First-principles data

DFT (PBEsol) predicts that HgNa2Se3SiTe in Cm, No. 8 has a density of 4.885 g/cm³, a mean distance to the nearest neighbour of 2.512 Å, a lattice constant a of 8.179 Å, a lattice constant b of 8.113 Å, a lattice constant c of 6.981 Å and a β of the conventional cell of 110.3 °.

r2SCAN meta-GGA predicts that NbNiPt in Pma2 has a density of 13.07 g/cm³, a mean distance to the nearest neighbour of 2.527 Å, a lattice constant a of 5.074 Å, a lattice constant b of 7.010 Å, a lattice constant c of 4.954 Å and a mean distance from the Pt site to its 6 nearest neighbours of 2.557 Å.

In experiments on Cr (Im-3m), the density is 7.19 g/cm³ (at STP). DFT (PBEsol) gives Cr in P6_3/mmc, No. 194 a density of 7.543 g/cm³, a mean distance to the nearest neighbour of 2.466 Å, a lattice constant a of 2.466 Å, a lattice constant c of 8.694 Å and a mean distance from the Cr site to its 12 nearest neighbours of 2.532 Å.

rev-vdW-DF2 gives Hf2NbTe6 in C2/m a density of 7.640 g/cm³, a mean distance to the nearest neighbour of 2.846 Å, a lattice constant a of 17.80 Å, a lattice constant b of 3.815 Å, a lattice constant c of 8.243 Å and a β of the conventional cell of 109.3 °.

HSE06 hybrid DFT predicts that GaN5Sc2Y2 in R-3m, No. 166 has a density of 5.564 g/cm³, a mean distance to the nearest neighbour of 2.286 Å, a lattice constant a of 3.266 Å, a lattice constant c of 39.48 Å and a mean distance from the Y site to its 6 nearest neighbours of 2.375 Å.

HSE06 hybrid DFT predicts that NaLiNb2S4 in P-3m1 has a density of 4.303 g/cm³, a mean distance to the nearest neighbour of 2.534 Å, a lattice constant a of 3.367 Å, a lattice constant c of 13.52 Å and a mean distance from the Nb site to its 6 nearest neighbours of 2.488 Å.

DFT (PBEsol) predicts that Na2S2Sr in I4/mmm, No. 139 has a density of 2.921 g/cm³, a mean distance to the nearest neighbour of 2.831 Å, a lattice constant a of 4.015 Å, a lattice constant c of 13.95 Å and a mean distance from the Na site to its 8 nearest neighbours of 2.778 Å.

r2SCAN meta-GGA predicts that Au2BiCo10In3 in Pmmm, No. 47 has a density of 10.77 g/cm³, a mean distance to the nearest neighbour of 2.709 Å, a lattice constant a of 5.563 Å, a lattice constant b of 5.678 Å, a lattice constant c of 7.503 Å and a mean distance from the Co site to its 12 nearest neighbours of 2.759 Å.

r2SCAN+rVV10 predicts that AlGa2N2P in P6_3mc, No. 186 has a density of 4.493 g/cm³, a mean distance to the nearest neighbour of 1.987 Å, a lattice constant a of 3.382 Å, a lattice constant c of 16.82 Å and a mean distance from the P site to its first shell of neighbours of 2.228 Å.

r2SCAN meta-GGA gives AgTaZn6 in P4/mmm, No. 123 a density of 9.495 g/cm³, a mean distance to the nearest neighbour of 2.715 Å, a lattice constant a of 4.064 Å, a lattice constant c of 7.213 Å and a mean distance from the Ta site to its 12 nearest neighbours of 2.771 Å.

HSE06 hybrid DFT gives F3InK in R3, No. 146 a density of 3.513 g/cm³, a mean distance to the nearest neighbour of 2.248 Å, a lattice constant a of 6.385 Å and a mean distance from the F site to its first shell of neighbours of 2.093 Å.

HSE06 hybrid DFT predicts that LiTe2Yb in Imma, No. 74 has a density of 6.604 g/cm³, a mean distance to the nearest neighbour of 2.989 Å, a lattice constant a of 8.485 Å, a lattice constant b of 12.15 Å and a lattice constant c of 8.488 Å.

HSE06 hybrid DFT gives HfO8SiSn2 in Pmmn, No. 59 a density of 7.218 g/cm³, a mean distance to the nearest neighbour of 1.901 Å, a lattice constant a of 6.531 Å, a lattice constant b of 6.555 Å and a lattice constant c of 6.147 Å.

HSE06+D3 predicts that C10H6Al2F4N4 in C2/m, No. 12 has a density of 1.652 g/cm³, a mean distance to the nearest neighbour of 1.284 Å, a lattice constant a of 11.27 Å, a lattice constant b of 9.633 Å, a lattice constant c of 5.839 Å and a β of the conventional cell of 98.15 °.

DFT (PBEsol) gives MgSe2V in C2/m, No. 12 a density of 5.159 g/cm³, a mean distance to the nearest neighbour of 2.631 Å, a lattice constant a of 6.342 Å, a lattice constant b of 3.788 Å, a lattice constant c of 6.626 Å and a β of the conventional cell of 109.5 °.

As measured, VS (hexagonal, P63/mmc) has a density of 4.89 g/cm³ (theoretical density). r2SCAN meta-GGA predicts that VS in P63mc has a density of 3.356 g/cm³, a mean distance to the nearest neighbour of 2.366 Å, a lattice constant a of 3.797 Å, a lattice constant c of 6.578 Å and a shortest distance from V to another atom of 2.366 Å.